Computed values

1. the product complex of the gas-phase protolysis Mo(N(CH3)2)4 + HCl → Mo(N(CH3)2)3Cl + HN(CH3)2, singlet: ωB97X-D3(BJ) S − ΣS(free reactants) at 298 K, 1 bar -144.3 J/(mol K), net charge of the first reactant fragment from Hirshfeld population analysis 0.21 e
2. intermediate species in the vapor-phase ligand exchange of MoO₂Br₂ with BCl₃ producing MoO₂BrCl and BBrCl₂, singlet, with both the old and the new bonds: ωB97X-D3(BJ) S − ΣS(free reactants) at 298 K, 1 bar -160.0 J/(mol K), net charge of the first reactant fragment from Hirshfeld population analysis 0.15 e
3. intermediate species in the vapor-phase ligand exchange of TiF₄ with AlCl₃ producing TiClF₃ and AlCl₂F, singlet, with both the old and the new bonds: ωB97X-D3(BJ) S − ΣS(free reactants) at 298 K, 1 bar -160.9 J/(mol K), r_Ti–Cl (extra reactant–reactant bond) 2.66 angstrom, Ti-Cl Mayer bond order (extra bond between the reactants) 0.42, net charge of the first reactant fragment from Hirshfeld population analysis -0.13 e
4. product complex (PC) for the ligand exchange SiH₂I₂(g) + AlH₃(g) → SiH₃I(g) + AlH₂I(g), singlet: ωB97X-D3(BJ) S − ΣS(free reactants) at 298 K, 1 bar -128.5 J/(mol K), r_I–Al (extra reactant–reactant bond) 2.79 angstrom, I-Al Mayer bond order (extra bond between the reactants) 0.42, net charge of the first reactant fragment from Hirshfeld population analysis 0.10 e
5. initial complex of SiH₃N(CH₃)₂ with BCl₃ on the gas-phase ligand-exchange pathway to SiH₂ClN(CH₃)₂ + BHCl₂, singlet: ωB97X-D3(BJ) S − ΣS(free reactants) at 298 K, 1 bar -192.3 J/(mol K), r_N–B (extra reactant–reactant bond) 1.62 angstrom, N-B Mayer bond order (extra bond between the reactants) 0.81, net charge of the first reactant fragment from Hirshfeld population analysis 0.34 e
6. precursor complex for the gas-phase NbCl₅ + SiH₂ → Nb(SiH₂Cl)Cl₄ insertion, singlet: ωB97X-D3(BJ) S − ΣS(free reactants) at 298 K, 1 bar -146.1 J/(mol K), r_Nb–H (extra reactant–reactant bond) 1.93 angstrom, Nb-H Mayer bond order (extra bond between the reactants) 0.44, net charge of the first reactant fragment from Hirshfeld population analysis 0.07 e
7. pre-reactive complex for the oxidative addition reaction Ni(CO)₃ + Si₂H₆ → Ni(SiH₃)₂(CO)₃ in the gas phase, singlet: ωB97X-D3(BJ) S − ΣS(free reactants) at 298 K, 1 bar -144.9 J/(mol K), r_Ni–H (extra reactant–reactant bond) 1.62 angstrom, Ni-H Mayer bond order (extra bond between the reactants) 0.31, net charge of the first reactant fragment from Hirshfeld population analysis 0.00 e
8. intermediate of the gas-phase ligand exchange Pt(acac)2 + Si2H6 → PtH(acac) + CH3C(O)CHC(CH3)OSiH2SiH3, singlet, whose only reacting bonds are the old Pt-O and the new Pt-H; acac: acetylacetonate: ωB97X-D3(BJ) S − ΣS(free reactants) at 298 K, 1 bar -149.0 J/(mol K), r_Pt–Si (extra reactant–reactant bond) 2.30 angstrom, Pt-Si Mayer bond order (extra bond between the reactants) 0.95, net charge of the first reactant fragment from Hirshfeld population analysis 0.13 e
9. intermediate in the gas-phase reaction IrCl(CO)₃ + SiH₄ → Ir(SiH₃)(CO)₃ + HCl, singlet, whose only reacting bonds are the old Ir-Cl and the new Ir-Si: ωB97X-D3(BJ) S − ΣS(free reactants) at 298 K, 1 bar -138.3 J/(mol K), r_Ir–H (extra reactant–reactant bond) 1.61 angstrom, Ir-H Mayer bond order (extra bond between the reactants) 0.77, net charge of the first reactant fragment from Hirshfeld population analysis 0.11 e
10. product complex of the gas-phase abstraction MoH2Cp2 + O → MoHCp2 + OH, triplet: ωB97X-D3(BJ) S − ΣS(free reactants) at 298 K, 1 bar -88.9 J/(mol K), r_Mo–O (extra reactant–reactant bond) 1.97 angstrom, Mo-O Mayer bond order (extra bond between the reactants) 1.01, net charge of the first reactant fragment from Hirshfeld population analysis 0.41 e, total spin population on the atoms of the first reactant 1.86
11. product complex of the gas-phase protolysis Ir(MeCp)(cod) + HI → Ir(cod)I + MeCpH, singlet; MeCpH: 1-methylcyclopentadiene, cod: 1,5-cyclooctadiene: ωB97X-D3(BJ) S − ΣS(free reactants) at 298 K, 1 bar -165.3 J/(mol K), net charge of the first reactant fragment from Hirshfeld population analysis 0.21 e
12. product complex (PC) for the ligand exchange GaF₃(g) + Al(CH₃)₃(g) → Ga(CH₃)F₂(g) + Al(CH₃)₂F(g), singlet: ωB97X-D3(BJ) S − ΣS(free reactants) at 298 K, 1 bar -166.3 J/(mol K), r_F–Al (extra reactant–reactant bond) 1.84 angstrom, F-Al Mayer bond order (extra bond between the reactants) 0.58, net charge of the first reactant fragment from Hirshfeld population analysis -0.09 e